{"compound": "Fe3Se8", "space_group": "R-3", "method": "r2SCAN meta-GGA", "remark": "the magnetic order is undecided", "largest atomic moment [μB]": 3.33, "magnetisation [T]": 0.15, "size of the spin polarisation at Fermi level [%]": 26}
{"compound": "FeSrSbO5", "space_group": "C2/c", "method": "r2SCAN meta-GGA", "volume [Å³/atom]": 13.7}